DFT results

We ran r2SCAN with HSE06 band edges on interstitial Au in GeSi3 (space group P-4m2) (an ordered alloy, in the growth that favours it most, with chemical potentials relative to the elements of -0.02 eV for Au) (remark: a lower state may be missing; not checked against measurements) and found that its formation energy in the +1 charge state with the Fermi level at the valence band maximum is 2.22 eV, its formation energy in the 0 charge state with the Fermi level at the valence band maximum is 2.96 eV, its formation energy in the -1 charge state with the Fermi level at the valence band maximum is 3.86 eV and its defect formation enthalpy with the Fermi energy at midgap is 2.68 eV.

When the sessile Lomer edge dislocation in AlSb (space group F-43m) (Burgers vector 1/2⟨110⟩, line along ⟨110⟩, glide plane (001), core structure: 5/7 ring, dipole array with cores 22 Å apart) is calculated with DFT (r2SCAN) (remark: not checked against measurements; the crystal between the cell's cores is strongly sheared), the lower end of the bond-angle range at the Sb core is 92 degrees, the maximum bond angle at the Sb core is 126 degrees, the minimum Voronoi atomic volume deviation from the bulk value in the Sb dislocation core is -9.9 % and the max. ΔV/V_bulk of the atomic Voronoi cells at the Sb core is 17.9 %.

We ran transition-state theory on optB88-vdW//r2SCAN+rVV10 on the reaction PhSH → SH* + C6H5* (PhSH = benzenethiol) on pristine TiN(100) (at a gas pressure of 10 Pa, in a 1.16 nm² simulation cell) (remark: r2SCAN+rVV10 missed its lab check on sticking probabilities; with estimated vibrations) and found that its log k (base 10, k in s⁻¹) for the surface reaction from the adsorbed state at 250 °C is 5.5.

We ran rev-vdW-DF2 with HSE06 band edges on Ge substituting for Zr in ferroelectric orthorhombic ZrO2 (chemical potentials referenced to the elemental phases) (remark: not checked against measurements) and found that its defect formation enthalpy with the Fermi energy at midgap is 6.64 eV and its equilibrium charge state for a mid-gap Fermi level is 0.00 e.

We ran RPBE-D3(0) on r2SCAN+rVV10 geometries on one N atom on free-standing pristine graphene (where it lands) and found that its total magnetic moment is 1 Bohr magnetons.

We ran ωB97M-V/SMD//B3LYP-D4 on the wet-etch step in which aqueous HF2⁻ cleaves the Ge-H bond of the Ge cluster model GeH(GeH3)2-H (direct reaction in 1 M etchant without forming an adduct, 3 extra explicit solvent waters) (remark: this method missed its lab check; ωB97M-V's barriers for Ge and SiGe are far above those from measured etch rates) and found that its gas-phase ΔEel part of the activation Gibbs energy at 25 °C is 48.6 kJ/mol, its contribution of implicit solvation to the free energy of activation at 25 °C is 32.3 kJ/mol, its ZPE contribution to ΔG‡ at 25 °C is 0.4 kJ/mol, its thermal correction to ΔH‡ at 25 °C (ZPE not included) is 2.8 kJ/mol and its contribution of the entropy of activation to ΔG‡ at 25 °C (−TΔS‡) is 49.3 kJ/mol.

We ran r2SCAN-D4//ωB97X-D3(BJ) on the dissociative attachment process e + MoBr(CO)3 → Br⁻ + Mo(CO)3 in the gas phase (remark: not checked against measurements) and found that its thermodynamic threshold energy at 0 K is -0.21 eV.

When the reaction HfCp(NMe2)3 → Hf(C5H5)(NMe2)2* + NMe2* (HfCp(NMe2)3 = (cyclopentadienyl)tris(dimethylamido)hafnium) at a full inhibitor layer of butyl(dimethylamino)dimethylsilane (bound by SiMe2(nBu)(NMe2) → SiC8H20N* + ½ H2; 1.3 per nm²) on clean Cu(111) (at a gas pressure of 10 Pa, in a 1.48 nm² simulation cell) is calculated with transition-state theory on r2SCAN+rVV10 (remark: not checked against measurements; the inhibitors move aside, over an unknown barrier; the product can fall back, so it assumes a further step that takes 1 s; with estimated vibrations), the log10 of the net turnover frequency in s⁻¹ at 150 °C, neglecting competing reactions is -22.8, the log10 of the net turnover frequency in s⁻¹ at 250 °C, neglecting competing reactions is -21.7 and the log10 of the net turnover frequency in s⁻¹ at 350 °C, neglecting competing reactions is -21.0.

We ran rev-vdW-DF2 on the AlN(10-10)-supported W_5 cluster (bare support) (putative global minimum, unreacted with the surface) (remark: the same calculation in r2SCAN+rVV10 missed its lab check; a larger cell may hold a lower, longer shape) and found that its −E_form per atom of the adsorbed cluster, relative to isolated adatoms (positive = stable) is 2.45 eV, its ΔE for detaching one adatom to infinite separation on the surface is 3.61 eV, its energy per atom relative to the bulk metal is 2.53 eV, its Eb/n relative to isolated gas-phase atoms (positive = bound) is 6.20 eV and its dissociation energy into adsorbed 3-atom and 2-atom clusters is 2.89 eV.

We ran PBE0-D3(BJ)/SMD//B3LYP-D4 on the hydrolysis in liquid water of the Si–O linkage of a Si(CH3)2(OH)-OSi(OH)3 cluster representing a low-dielectric-constant organosilicate (3 additional explicit water molecules, pure water, associative mechanism) (remark: this method missed its lab check; in ωB97M-V/SMD it lies below a neighboring minimum, so is no barrier from that side) and found that its Gibbs free energy of the first transition state (Si-O bond formation and 2 H transfers) relative to the separated reactants at 25 °C is 109.7 kJ/mol and its free energy of the hydrogen-transfer transition state TS2 with respect to the isolated reactants at 25 °C is 110.6 kJ/mol.

We ran ωB97M-V//PBE0-D3(BJ) on the gas-phase reaction Ba(iPrCp)2 → Ba(iPrCp) + iPrCp (remark: not checked against measurements) and found that its bond dissociation energy at 298 K (as an enthalpy) is 384.9 kJ/mol, its free energy change ΔG for the reaction at 298 K, 1 bar is 322 kJ/mol, its free energy change ΔG for the reaction at 500 K, 1 bar is 277 kJ/mol and its free energy change ΔG for the reaction at 700 K, 1 bar is 232 kJ/mol.

We ran scalar-relativistic CCSD(T) on a neutral Ne atom interacting with a neutral Ni atom in vacuum (lowest state found, referenced to the free atoms) (remark: not checked against measurements) and found that its E_int at R = 0.15 Å is 9541.4 eV, its E_int at R = 0.2 Å is 5415.7 eV, its E_int at R = 0.25 Å is 3401.5 eV, its E_int at R = 0.3 Å is 2300.5 eV, its E_int at R = 0.35 Å is 1553.3 eV and its E_int at R = 0.4 Å is 1062.3 eV.

When La-doped 180° (110) domain wall (La on the Hf site) in the polar orthorhombic Pca2_1 phase of Hf0.5Zr0.5O2 (with the tetragonal pattern reversed and the polar layers in register, cations ordered in planes that alternate along c, charge -1, defect at (0.5, 0.5, 0) of the non-polar parent's cell, one defect per 74 Å² of wall, wall moving with oxygen crossing the cation plane) is calculated with PBEsol on r2SCAN+rVV10 geometries (remark: not checked against measurements; depends on the cell's width; uncorrected for its images' field, which can attract the wall), the barrier to the wall stepping through the defect in the more favourable direction is 0.154 eV, the harder-direction activation barrier for a domain-wall step across the defect is 0.604 eV, the highest overall energy barrier for domain-wall motion past the defect in the easier direction is 0.576 eV and the highest overall energy barrier for domain-wall motion past the defect in the harder direction is 0.657 eV.

When a single Mo atom adsorbed on Mo(110) (unreacted with the surface) is calculated with DFT (PBEsol) (remark: the same calculation in r2SCAN+rVV10 missed its lab check), the adatom adsorption energy vs. free atom, sign chosen so that positive means bound is 5.93 eV.

We ran LAK on r2SCAN geometries on an O atom (bonded to 3 In; to 4 In without the defect; 3.98 Å from the defect) at an O vacancy holding two H (charge 0; as two H on metals; the missing O was bonded to 1 In, 1 Ga and 2 Zn; nearest metals Zn at 1.9 Å, Ga at 1.9 Å, Zn at 2.2 Å, In at 2.8 Å and Ga at 3.4 Å) in amorphous InGaZnO_x (In/Ga/Zn molar ratio 3/1/2) (remark: such values missed their lab check; a learned potential made the glass; the sign means little, as η is near 1) and found that its ¹⁷O QCC (C_Q) is -2.71 MHz.

When near-interface oxygen vacancy in a-HfO2/a-In2O3 (5.5 Å from interface 2 in a-HfO2, coordinated by 4 Hf) is calculated with HISS (remark: one site in one model; shallow levels aren't counted; a lower structure may be missing), the charge state stable throughout the band gap of amorphous In2O3 is 2 e.

When the Nb adatom on Si-terminated C40 NbSi2(10-10) (top atoms shifted to the lowest form found in the cut's own cell) is calculated with DFT (PBEsol) (remark: the same calculation in r2SCAN missed its lab check on pure metals' adatoms; its lowest form is Nb on Si's site plus Si adatom; a lower path may exist), the migration barrier perpendicular to [010] is 2.00 eV, the E_f + Em, diffusion ⊥ [010], stoichiometric, 300 °C is 3.34 eV and the transition-state energy relative to the unreconstructed defect for migration perpendicular to [010] is 1.58 eV.

When the gas-phase ligand exchange RhCp(CO)2 + AlCl3 → RhCl(CO)2 + AlCpCl2 is calculated with transition-state theory with Eckart tunneling on ωB97M-V//ωB97X-D3(BJ) (remark: not checked against measurements; in ωB97M-V at 300 °C it's limited by the products' separation, so only an upper bound), the log10 of the high-pressure-limit rate constant (cm³ molecule⁻¹ s⁻¹) at 100 °C is -29.2, the log10 of the high-pressure-limit rate constant (cm³ molecule⁻¹ s⁻¹) at 200 °C is -24.7, the log10 of the high-pressure-limit rate constant (cm³ molecule⁻¹ s⁻¹) at 300 °C is -21.8 and the log10 of the high-pressure-limit rate constant (cm³ molecule⁻¹ s⁻¹) at 400 °C is -19.8.

When the gas-phase dissociative ionization e⁻ + MoCp2(NH2) → MoCp(NH2)⁺ + Cp + 2 e⁻ is calculated with PBE0-D3(BJ)//ωB97X-D3(BJ) (remark: not checked against measurements), the thermodynamic threshold energy at 0 K is 9.29 eV.

When an O atom (bonded to 2 In and 2 Ga; 3.76 Å from the defect) at interstitial H (charge +1; as a hydroxyl; nearest metals In at 2.6 Å, Ga at 2.6 Å, In at 2.8 Å, In at 3.1 Å and In at 3.1 Å) in amorphous InGaZnO_x (In/Ga/Zn molar ratio 3/2/1) is calculated with DFT (r2SCAN) (remark: such values missed their lab check; a learned potential made the glass; includes a lasting rearrangement of the glass), the ¹⁷O QCC (C_Q) is 1.99 MHz and the asymmetry parameter of the nuclear quadrupole interaction is 0.87.

We ran one-shot HSE06 on r2SCAN+rVV10 orbitals and geometries on a polar o-phase (Pca21) Hf0.5Zr0.5O2 (010) film with 4 layers of metal ions and vacuum on both sides (c-axis polarization, plane-by-plane Hf/Zr alternation, top and bottom each with 2 × (2 F in place of one O) per 27 Å² cell) (remark: not checked against measurements; it may have no barrier to the lower form; only metastable) and found that its surface energy σ (mean of both faces, relative to the crystal and free HF and H2O at 0 K) is -0.88 J/m2, its relative energy (references: monoclinic P21/c bulk, free HF and free H2O, 0 K) is -299.2 meV per cation, its ΔE_rxn per O exchanged for 2 F (clean-slab reference, HF consumed, H2O formed, negative if favored) is -2.235 eV and its ΔIP vs. bare film (bulk VBM reference, mean of both surfaces) is 1.21 eV.

When a freestanding NW (wire axis ∥ [100], D = 0.48 nm) of Mo3Si (space group Pm-3n) (6 atoms/cell, cell formula Mo4Si2) is calculated with DFT (r2SCAN) (remark: this method missed its lab check on elements' work functions; counted from a Fermi level inside its gap), the work function is 4.38 eV.

We ran hybrid DFT (HSE06) on a Ga-on-N antisite defect in wurtzite GaN (charge 0, spin 1, about C3v symmetry, nucleus: Ga with 4 N at 1.93 to 1.96 Å, 4.98 Å from the atom with the most spin, mean of 6 alike) (remark: the isotropic part lacks core polarization) and found that its Fermi contact term for ⁶⁹Ga is 23.5 MHz and its dipolar hyperfine coupling T(⁶⁹Ga) (A∥ = A_iso + 2T) is 1.87 MHz.

When InAgLi2 (space group F-43m) (at the r2SCAN equilibrium geometry) is calculated with r2SCAN+SOC + Boltzmann transport with a constant relaxation time (remark: the same calculation in r2SCAN missed its lab check on Hall coefficients for a constant mean free path), the ordinary Hall coefficient R0 in the weak-field limit at 295 K (negative for electron-like carriers) is 1.02 ×10⁻¹⁰ m³/C.